Calculated properties

CCSD(T)//ωB97X-D3(BJ) run on gas-phase oxidative addition of SiH2Cl2 to IrCl3 to form IrH(SiHCl2)Cl3 (remark: the same calculation in ωB97M-V missed its lab check on transition metals' reaction enthalpies; a species has a lower, rearranged form; strong spin-orbit coupling is left out; a species is a high-lying triplet, not what would really form) finished: ΔHr(T = 298 K) = -107.2 kJ mol⁻¹
r2SCAN+rVV10 run on wurtzite Al0.67Sc0.33N(0001) film sandwiched between two Pt(111) electrodes under short-circuit boundary conditions, 8 cation planes thick, ordered alloy with zigzag chains of the rarer cation, fcc Pt strained to fit the film, single domain, with 1/3 O added for each outermost cation at its top interface (remark: not checked against measurements; an interface reacted; such voltages were far off in lab checks, mostly with the wrong sign) finished: top-minus-bottom electron barrier asymmetry at D = 0, expressed as a voltage = -0.72 V
r2SCAN+rVV10 run on OH-terminated monoclinic ZrO2(001) (7.5 bridging OH nm⁻²), band of the O-H stretch of hydrogen-bonded OH bonded to two Zr (the higher in wavenumber of 2 such; 2 modes per cell) at the reacting site after the step O-H* + SiMe3(NMe2) → O-SiMe3* + HNMe2, cell covering 1.1 square nanometres (remark: the product may have lower forms) finished: average length of the bonds undergoing the stretching vibration = 0.981 Å, longitudinal Cartesian force constant between the bonded atoms = 40.6 eV/Å², H···O hydrogen-bond length = 1.94 Å
r²SCAN run on amorphous indium-gallium oxide (1:5 In:Ga), O atom (bonded to 3 Ga; 3.05 Å from the defect) at interstitial H (charge -1; as a hydroxyl; nearest metals Ga at 2.3 Å, Ga at 2.6 Å, In at 2.7 Å, Ga at 2.8 Å and Ga at 3.1 Å) (remark: such values missed their lab check; a learned potential made the glass; metals trap two of the electrons, and in HSE06 such forms are almost never as stable as charge +1) finished: ¹⁷O NMR quadrupolar coupling parameter C_Q = 4.87 MHz, EFG tensor asymmetry = 0.36
r2SCAN-D4/SMD//B3LYP-D4 run on Cd-S bond breaking by HF(aq) in CdS modeled as a Cd(OH)(H2O)2-SH cluster, with 3 extra explicit water molecules and 1 M etchant, route where the new group first attaches to the metal (remark: this method missed its lab check; the metal has fewer neighbors than in many solids, so may react far more easily than its film; the metal may hold too few waters; ωB97M-V's barriers on metals are below measured ones) finished: Gibbs free energy barrier at 25 °C (largest rise from the reactants or any preceding minimum) = 60.8 kJ mol⁻¹, common logarithm of the transition-state theory (TST) rate per bond per second in 1 molar etchant at 25 °C = 2.1
r²SCAN run on NiSi (nickel monosilicide) (Pnma, #62), (1 0 0) slab, MnP-type structure, axes b < a < c, 15.3 Å slab, with a stepped cut in a cell of 6.49 × 6.49 Å at 118°, on one of the slab's two faces, for the Si atom 0.35 Å below the outermost atom (remark: may depend on the slab's thickness) finished: Bader effective charge Q = 0.37 e, d_min(Si-Ni) = 2.243 Å
rev-vdW-DF2 run on OH-terminated amorphous SiO2 (4.1 OH nm⁻²), band of the rock of CH3 bonded to N (the 3rd highest in wavenumber of 4 such; 2 modes per cell) at the reacting site after the step O-H* + SiMe2(NMe2)2 → O-SiMe(NMe2)2* + CH4, cell covering 1.5 square nanometres (remark: not checked against measurements; one small patch, and a learned potential made the glass; the product may have lower forms) finished: infrared intensity per cell for polarization perpendicular to the surface = 33 km/mol
r2SCAN+rVV10 on rev-vdW-DF2 geometries run on TiO2 (anatase, (101) surface, no adsorbates), ordered monolayer of the carboxylic acid C8H8O2 (R-COOH → RCOO* + H*, R = benzyl, H* on a surface anion), areal density 5.17 nm⁻², 2-molecule supercell (remark: this kind of calculation missed its lab check; such changes were mostly too negative) finished: work function change upon coating (vacuum level shift, no band bending) = -0.73 eV
rev-vdW-DF2 run on rutile SnO2, clean (110) surface, ordered monolayer of the phosphonic acid C11H23O3P (R-PO(OH)2 → RPO3H* + H*, R = undec-10-enyl, H* on a surface anion), areal density 3.11 nm⁻², 2-molecule supercell (remark: this kind of calculation missed its lab check; sensitive to the slab's thickness; such changes were mostly too negative; a proton has passed between the heads, so the equation gives their average form) finished: work function change upon coating (vacuum level shift, no band bending) = -1.18 eV
r2SCAN molecular dynamics run on free monolayer of h-BN, one impact of a neutral 5 eV O atom, incident along the normal, aimed at a point 0.1 Å from the highest B atom, on a line that passes 0.10 Å from B at the top and 1.38 Å from N at the top, slab at 0 K, at the moment of the greatest force on the projectile (remark: the total energy wasn't well conserved; one trajectory, not a mean) finished: projectile's kinetic energy = 1.20 eV
PBE0-D3(BJ)//ωB97X-D3(BJ) run on vapor-phase SiHCl insertion into a bond of WBr5 producing W(SiHBrCl)Br4 (remark: the same calculation in ωB97M-V missed its lab check on transition metals' reaction enthalpies; strong spin-orbit coupling is left out; the bond is only partly broken in the product) finished: ΔHr(T = 298 K) = -236.6 kJ mol⁻¹
r²SCAN run on N on O's site with added H near the interface of amorphous Al2O3 on ZnO(11-20), d_int = 2.3 Å (in ZnO, from interface #1) (remark: one site in one model; not checked against measurements) finished: energy gained by moving H from an interstitial site 5.5 Å into ZnO to the bound site, EF at the gap centre of ZnO = 1.59 eV, H trapping energy relative to the H interstitial 5.5 Å into ZnO (positive = bound), EF = EC of ZnO = 1.74 eV
RPBE//r2SCAN+rVV10 run on diamond(001)-2×1 with the rest of the surface covered by H, reaction CH3* + H* → CH4(g) (recombinative desorption) at the two atoms of one dimer (C-CH3 and C-H), cell cross-section 1.01 nm² parallel to the surface (remark: r2SCAN+rVV10 missed its lab check on barriers; a higher saddle may lie on the way; the saddle covers only part of the step) finished: activation barrier = 3.63 eV, reverse barrier from the adsorbed products = 1.41 eV
HSE06 run on Ge4Se3S (P-1), Re on Ge's site, an ordered alloy, on the 2i site with 1 S + 2 Se neighbours at a mean 2.53 Å finished: spectral width of the emission at T = 300 K (e⁻ capture, initial q = 0) = 0.26 eV
binary-encounter-Bethe (BEB) theory on G0W0 levels//ωB97X-D3(BJ) run on gaseous ReO3Br, name: bromotrioxorhenium (remark: not checked against measurements) finished: total electron-impact ionization cross section at 100 eV = 12.1 Å², total electron-impact ionization cross section at 200 eV = 10.2 Å², total electron-impact ionization cross section at 500 eV = 6.24 Å², total electron-impact ionization cross section at 1000 eV = 3.85 Å²
rev-vdW-DF2 run on HCHO adsorbed on Rh(111) precovered with 1.9 acac per nm², 1.57 nm² cell, acac: acetylacetonate finished: shortest C-Rh distance (adsorbate C, surface Rh) = 2.08 Å, shortest O-Rh distance (adsorbate O, surface Rh) = 2.16 Å, length of the C–H bond in the adsorbed state = 1.10 Å, length of the C–O bond in the adsorbed state = 1.39 Å
r2SCAN+rVV10 run on perovskite SrTiO3/SrZrO3 (001) superlattice, alternating 2 and 2 cation layers, stress-free, SG Pmc2₁ (No. 26), pseudocubic a ≤ b (remark: not checked against measurements; the cell is polar, so this may be a frozen ferroelectric's response; omits the quantum motion that keeps real SrTiO3 non-polar) finished: ionic polarization calculated from formal charges = 13.0 μC/cm²
r²SCAN run on WN (tungsten mononitride) (Pm-3m, #221), Pd_N, chemical potentials bounded by the elemental phases or spontaneous vacancy formation, competing compounds not considered (remark: not checked against measurements) finished: defect formation energy of dissolved Pd, W-rich chemical potentials, bulk Pd reference = 3.13 eV, defect formation energy of dissolved Pd, N-rich chemical potentials, bulk Pd reference = 4.09 eV
ωB97X-D3(BJ) run on gaseous SeH(hmds)⁺, doublet, cation of: (bis(trimethylsilyl)amido)hydridoselenium finished: Hirshfeld charge on Se = 0.40 e, Hirshfeld (stockholder) charge of the terminal H directly attached to the central Se = 0.09 e, q_Hirsh(N(SiMe₃)₂) = 0.51 e, spin population (Hirshfeld) of the selenium atom = 0.48, Hirshfeld spin on the terminal H bound directly to the central Se = 0.01, Hirshfeld spin population on the bis(trimethylsilyl)amido ligand = 0.51
r2SCAN on r2SCAN+rVV10 geometries run on 6-cation-layer free-standing (0001) slab of hexagonal wurtzite AlN (P63mc), 2×2 surface unit cell, area 33 Å², 4 F⁻ added to the positively charged face and an equal number of H⁺ to the negatively charged face (remark: not checked against measurements; unsure, as the film's gap is nearly or fully closed in r2SCAN+rVV10; includes the effect of the field from its faces' net charge; the bare film is only metastable) finished: formation energy per pair of surface charges from the clean film and HF (negative when energetically favoured) = -3.905 eV
HSE06 ΔSCF on r2SCAN+rVV10 geometries run on clean (-111)-oriented monoclinic HfO2 surface, surface O atom (bonded to 2 Hf, and to C of the adsorbate; level with the adsorbate-free surface's top heavy atom) beside intact adsorbed CF3COOH, θ = 0.76 nm⁻² (remark: its lab check passed, but had no case like this; at best metastable, as a reacted form is lower; a bond of the surface opens) finished: O 1s core ionization energy (relative to the vacuum level of the surface with no adsorbate, calibrated using one experimental peak) = 537.14 eV, O 1s core-level shift with respect to the substrate line = 1.65 eV
r2SCAN+rVV10 run on hydrogenated amorphous silicon carbide (SiC:H) with 42% H (modelled as Si40C44H60), reaction Si-C + HBr → Si-Br + H-C of one molecule with one Si-C bond, at one 1.92 Å bond picked as typical, with the attacked Si bonded to 4 C, and the leaving C to 2 H and 2 Si at angles of 103°, 109° and 120° to the bond, with the molecule beside it, before it reacts (remark: the glass is a bond-switching model) finished: internuclear distance r between the attacked silicon and the leaving carbon = 1.96 Å, Si–Br distance (attacked atom to the molecule's Br) = 3.57 Å, distance of the transferred hydrogen atom from the molecule's bromine atom = 1.44 Å, r(leaving C···transferred H) = 1.86 Å
r2SCAN on HSE06 geometries run on B1 magnesium oxide, (H_i–Ti_Mg) defect complex, charge -1, spin 1, about C3v symmetry, nucleus: O with 5 Mg at 1.95 to 2.25 Å, 1 H at 2.10 Å and 1 Ti at 2.24 Å, 2.24 Å from the atom with the most spin, mean of 3 alike finished: nuclear quadrupole coupling constant of ¹⁷O = 1.25 MHz, integrated spin magnetization in the atom's Voronoi volume = 0.044 electrons
LDA on r2SCAN+rVV10 geometries run on wurtzite Zn0.67Mg0.33O(0001) film sandwiched between two Au(111) electrodes under short-circuit boundary conditions, 8-cation-layer monodomain film, zigzag-chain ordering of the minority cation, abrupt interfaces, face-centered cubic gold strained to match (remark: the same calculation in r2SCAN+rVV10 missed its lab check; an electrode reconstructed; a band edge may be pinned at the Fermi level; includes any change in the interface's bonding) finished: ΔφBn on switching P from pointing toward the electrode to pointing away from it = 0.51 eV
rev-vdW-DF2 on r2SCAN+rVV10 geometries run on amorphous Ga2O3, reaction Ga-O + HF → Ga-F + H-O of one molecule with one Ga-O bond, at one 1.84 Å bond picked for a low transition state, with the attacked Ga bonded to 4 O, and the leaving O to 3 Ga at angles of 94° and 118° to the bond (remark: barely checked against measurements; a learned potential made the glass; probably about 0.2 eV too low, to judge by coupled cluster on molecules; the search is unsure in glasses with a metal; the attacked bond doesn't fully break) finished: transition-state energy relative to the gas-phase molecule and pristine glass = -0.12 eV, transition-state energy above the molecule's lowest state beside the bond = 0.18 eV
ωB97X-D3(BJ) run on the gas-phase ligand exchange RuCl4 + SiH2Cl2 → RuHCl3 + SiHCl3 (remark: a ground state's spin is unsure) finished: length of the reacting Ru–Cl bond in the first reactant = 2.16 Å, Ru-Cl Mayer BO (reacting bond, reactant 1) = 1.10, q_Hirshfeld(Ru) in the first reactant = 0.51 e
PBE0-D3(BJ)//ωB97X-D3(BJ) run on gas-phase ligand exchange Ir(acac)(cod) + TiCl4 → Ir(cod)Cl + Ti(acac)Cl3, acac: acetylacetonate, cod: 1,5-cyclooctadiene (remark: not checked against measurements) finished: ΔHr(T = 298 K) = 34.6 kJ mol⁻¹
r²SCAN run on amorphous In2O3, O atom (bonded to 3 In; 3.70 Å from the defect) at interstitial H (charge -1; as a hydroxyl; nearest metals In at 2.5 Å, In at 2.7 Å, In at 2.9 Å, In at 2.9 Å and In at 3.1 Å) (remark: such values missed their lab check; a learned potential made the glass; the structure isn't a minimum in HSE06; it may ionize in a larger cell; metals trap two of the electrons, and in HSE06 such forms are almost never as stable as charge +1) finished: ¹⁷O NMR quadrupolar coupling parameter C_Q = 5.13 MHz, EFG tensor asymmetry = 0.41
HISS run on regular In atom (as a self-trapping site) near the interface of amorphous HfO2 on amorphous In3GaZn2O8, d = 6.2 Å from interface 2 into a-In3GaZn2O8, local coordination 4 × O (remark: one site in one model; shallow levels aren't counted) finished: Fermi-level-independent charge state in the band gap of amorphous In3GaZn2O8 = 0.00 e
rev-vdW-DF2 run on OH-terminated amorphous InGaZnO4 (6.9 OH nm⁻²), band of the O-H stretch of hydrogen-bonded OH bonded to Ga and In (one mode per cell) at the reacting site after the step O-ZrCl3* + H2O → O-ZrCl2(OH)* + HCl (earlier: ZrCl4 binds at O-H and loses Cl as HCl), cell covering 1.2 square nanometres (remark: not checked against measurements; one small patch, and a learned potential made the glass; other bonds also changed, which the equation doesn't show; the product may have lower forms) finished: infrared intensity per cell for polarization perpendicular to the surface = 13 km/mol
r²SCAN run on amorphous indium-zinc oxide (2:1 In:Zn), In atom (bonded to 6 O; to 5 O without the defect; 2.95 Å from the defect) at an O vacancy (charge +2; the missing O was bonded to 3 In; nearest metals In at 1.9 Å, In at 2.2 Å, In at 2.5 Å, In at 3.0 Å and In at 3.2 Å) (remark: such values missed their lab check, which had only other elements; a learned potential made the glass) finished: ¹¹⁵In quadrupolar coupling constant C_Q = 145 MHz, EFG tensor asymmetry = 0.22
r2SCAN+rVV10 run on layered hexagonal AlN alloyed with Ca and Si (16.7% and 16.7% of the cation sublattice, respectively), flat layers imposed, epitaxial constraint: wurtzite-phase (0001), biaxial strain +2%, single quasirandom configuration, Al32Ca8Si8N48 (remark: not checked against measurements) finished: lattice parameter a = 3.244 Å, c lattice parameter = 4.514 Å